When Ge in P42/mnm is calculated with DFT-HSE06 (remark: doubtful: it includes the strain energy of another functional's geometry), the energy relative to the diamond structure is 102.8 meV/atom.